Calculated properties

We ran ωB97M-V//ωB97X-D3(BJ) on gaseous Ru(CNMe) (name: (methyl isocyanide)ruthenium) (remark: not checked against measurements; spin-contaminated) and found that its vertical first electron affinity is 0.29 eV.
When gaseous OsI3 (name: osmium triiodide) is calculated with PBE0-D3(BJ)//ωB97X-D3(BJ) (remark: not checked against measurements; probably a little low, as the bonds to iodine come out too short), the vertical first electron affinity is 2.68 eV and the vertical photodetachment energy of the anion is 3.43 eV.
When gaseous RhF4 (name: rhodium tetrafluoride) is calculated with CCSD(T)//ωB97X-D3(BJ) (remark: not checked against measurements), the vertical first electron affinity is 4.69 eV and the electron affinity E(optimized neutral) − E(optimized anion) is 5.01 eV.
When gaseous i-C3F7I (name: heptafluoro-2-iodopropane) is calculated with B2GP-PLYP-D3(BJ)//ωB97X-D3(BJ) (remark: not checked against measurements), the vertical first electron affinity is 0.23 eV, the electron affinity E(optimized neutral) − E(optimized anion) is 1.79 eV and the vertical photodetachment energy of the anion is 3.10 eV.
When gaseous TiF(NH2) (name: amidofluorotitanium) is calculated with B2GP-PLYP-D3(BJ)//ωB97X-D3(BJ) (remark: not checked against measurements; spin-contaminated), the vertical first electron affinity is 0.49 eV, the electron affinity E(optimized neutral) − E(optimized anion) is 0.55 eV and the vertical photodetachment energy of the anion is 0.56 eV.
We ran r²SCAN-D4//ωB97X-D3(BJ) on gaseous B(CF3) (name: (trifluoromethyl)boron) (remark: not checked against measurements) and found that its vertical first electron affinity is 1.13 eV, its electron affinity E(optimized neutral) − E(optimized anion) is 1.40 eV and its vertical photodetachment energy of the anion is 1.55 eV.
We ran B2GP-PLYP-D3(BJ)//ωB97X-D3(BJ) on gaseous NiCl2(C2H4) (name: dichloro(ethylene)nickel) (remark: not checked against measurements) and found that its vertical first electron affinity is 2.98 eV.
We ran CCSD(T)//ωB97X-D3(BJ) on gaseous Ni(PF3) (name: (trifluorophosphine)nickel) (remark: not checked against measurements) and found that its vertical first electron affinity is 0.75 eV.
We ran PBE0-D3(BJ)//ωB97X-D3(BJ) on gaseous SbI3 (name: antimony triiodide) (remark: not checked against measurements; probably a little low, as the bonds to iodine come out too short) and found that its vertical first electron affinity is 1.09 eV and its vertical photodetachment energy of the anion is 3.46 eV.
We ran PBE0-D3(BJ)//ωB97X-D3(BJ) on gaseous PdI (name: palladium monoiodide) (remark: not checked against measurements; includes a large, rough spin-orbit shift; probably a little low, as the bonds to iodine come out too short) and found that its vertical first electron affinity is 2.13 eV and its vertical photodetachment energy of the anion is 2.15 eV.
When gaseous WI2 (name: tungsten diiodide) is calculated with CCSD(T)//ωB97X-D3(BJ) (remark: not checked against measurements; probably a little low, as the bonds to iodine come out too short), the vertical first electron affinity is 1.91 eV and the vertical photodetachment energy of the anion is 2.31 eV.
When gaseous CoH(CO)3 (name: tricarbonylhydridocobalt) is calculated with B2GP-PLYP-D3(BJ)//ωB97X-D3(BJ) (remark: not checked against measurements; spin-contaminated), the vertical first electron affinity is 0.71 eV.